At the HSEsol level, As1 Hf1 (R3m) shows a density of electronic states g(E) within roughly 0.2 eV on either side of the Fermi level of 0.128 states/eV per atom. According to HSE06 hybrid DFT, MnAl (manganese aluminum) (Pm-3m) (-1.6% biaxial strain in the (110) plane) has a density of electronic states g(E) within roughly 0.2 eV on either side of the Fermi level of 0.313 states/eV per atom, a spin polarization P close to the Fermi level of -53.15 %, a maximum site-projected spin moment of 3.864 μ_B and a half-trace of the in-plane stress tensor (compression negative) of -4.196 GPa. As measured, unstrained MnAl (τ, P4/mmm) has an ordered moment of 1.94 μB (for Mn). According to optB86b-vdW, Heusler MnFe2Si (+3.6% shear strain between [110] and [001]) has a density of electronic states g(E) within roughly 0.2 eV on either side of the Fermi level of 1.020 states/eV per atom, an average Fermi velocity of 1.283 10⁵ m/s, a spin polarization P close to the Fermi level of 98.35 % and a maximum site-projected spin moment of 2.435 μ_B. According to r²SCAN+rVV10, Ir2 Nb3 Ta3 (R32) (remark: doubtful: the average over energy may be far from the value at the Fermi level itself, and can even change the other way) has a density of electronic states g(E) within roughly 0.2 eV on either side of the Fermi level of 0.452 states/eV per atom. At the r2SCAN meta-GGA level, BaLaPt2Zn2 (P-3m1) (remark: doubtful) shows a density of electronic states g(E) within roughly 0.2 eV on either side of the Fermi level of 0.591 states/eV per atom. At the optB88-vdW level, Ta4N3 (I4/mmm) shows a density of electronic states g(E) within roughly 0.2 eV on either side of the Fermi level of 0.319 states/eV per atom. According to WC, Au3 Hf2 Pd1 (P4mm) has a density of electronic states g(E) within roughly 0.2 eV on either side of the Fermi level of 0.297 states/eV per atom. At the vdW-DF2 level, C1 Ta1 Zr1 (P21/m) shows a density of electronic states g(E) within roughly 0.2 eV on either side of the Fermi level of 0.814 states/eV per atom. At the DFT (PBEsol) level, Fe5SiAs (P4/mmm) (-3% biaxial strain in the (001) plane) shows a density of electronic states g(E) within roughly 0.2 eV on either side of the Fermi level of 1.055 states/eV per atom, a spin polarization P close to the Fermi level of -70.37 %, a maximum site-projected spin moment of 2.056 μ_B, an E_strained − E_unstrained of 2.685 meV per atom and a half-trace of the in-plane stress tensor (compression negative) of -0.693 GPa. According to SCAN+rVV10, Co1 Ni4 Pd1 (P3m1) (-1.2% uniaxial strain along [11-20]) has a density of electronic states g(E) within roughly 0.2 eV on either side of the Fermi level of 0.867 states/eV per atom, a spin polarization P close to the Fermi level of -64.42 % and a maximum site-projected spin moment of 1.979 μ_B. According to OFR2, rhombohedral divanadium trioxide (-3.6% biaxial strain in the (10-10) plane) has a density of electronic states g(E) within roughly 0.2 eV on either side of the Fermi level of 0.466 states/eV per atom, a spin polarization P close to the Fermi level of 77.58 % and a maximum site-projected spin moment of 1.861 μ_B. When unstrained V2O3 (R-3c) is measured, the ordered moment is 1.2 μB (for V). At the HSE06 hybrid DFT level, V4ZnC2P (P-6m2) shows a density of electronic states g(E) within roughly 0.2 eV on either side of the Fermi level of 0.306 states/eV per atom. At the DFT-LDA level, MnCo4Ga3 (R-3m) (-3.6% biaxial strain in the (0001) plane, other dimensions held) shows a density of electronic states g(E) within roughly 0.2 eV on either side of the Fermi level of 0.521 states/eV per atom, a spin polarization P close to the Fermi level of 46.86 % and a maximum site-projected spin moment of 2.708 μ_B. According to DFT (PBEsol), Al3 As2 B1 N2 (P3m1) (on the lattice of Al3BN2P2) has a density of electronic states g(E) within roughly 0.2 eV on either side of the Fermi level of 0.175 states/eV per atom. According to HSE06 hybrid DFT, Al2 P1 (P-3m1) has a density of electronic states g(E) within roughly 0.2 eV on either side of the Fermi level of 0.334 states/eV per atom. At the DFT (PBEsol) level, Ta3 W2 (I4/mmm) shows a density of electronic states g(E) within roughly 0.2 eV on either side of the Fermi level of 0.854 states/eV per atom.